* TiNbV in P4/nmm, (110) surface, 6.7 Å film: LDA (remark: doubtful: it includes the strain energy of another functional's geometry) surface energy γ 2.44 J/m^2